DFT results

compound & space group & method & remark & net spin moment [μB per atom] \\
\hline
Ba7Sr8MnO16 & #12 & r2SCAN & the magnetic order is undecided & 0.2 \\
Lu2Cu2Sn & P4/mbm & r2SCAN & - & 0.0 \\
Sc2Rh5SiB2 & #127 & r2SCAN & - & 0.0 \\
La2GdO3 & #164 & HSE06 & the magnetic order is undecided & 0.0 \\
Sn4Sb2P & #166 & r²SCAN+rVV10 & - & 0.0 \\
tavorite LiMn(PO4)F & - & r²SCAN+U & - & 0.0 \\
LaBi3Te6 & #160 & r²SCAN+rVV10 & - & 0.0 \\
Ti2AsPo2 & R-3m & r²SCAN+rVV10 & - & 0.0 \\